amorphous InGaZnO4 generated with a cooling rate of 270 K/ps, Zn atom (bonded to 4 O and 1 H; to 5 O without the defect; 1.93 Å from the defect) at an O vacancy holding one H (charge +1; as H on metal; the missing O was bonded to 2 In and 2 Zn; nearest metals Zn at 1.7 Å, Zn at 2.0 Å, In at 2.1 Å, In at 3.0 Å and In at 3.5 Å) / r2SCAN meta-GGA (remark: not checked against measurements; a learned potential made the glass; without the cell's charged background, about 0.2 eV higher per unit of positive charge; with the core hole its sign may differ) / initial-state Zn 1s binding-energy shift (relative to its element's mean in the defect-free film) 0.72 eV / initial-state Zn 1s binding-energy shift (relative to the same atom without the defect) 0.66 eV